formula & symmetry & functional & formation energy [eV/atom] \\
\hline
Ba₄TeI₄ & No. 12 & r²SCAN+rVV10 & -1.85 \\
Zn₆CuRu & No. 65 & r²SCAN & -0.09 \\
Pu₂CoCuO₈ & No. 65 & r²SCAN+U & -2.18 \\
Cs₂Se & No. 43 & r²SCAN+rVV10 & -1.24 \\
Au₂BaSi₂ & No. 139 & r²SCAN & -0.47 \\
Y6PdBi2 & P-62m & r²SCAN+rVV10 & -0.74 \\
AlNiP & No. 216 & r²SCAN & -0.56 \\
ZnPd₆Sr₂Si & No. 12 & r²SCAN & -0.62 \\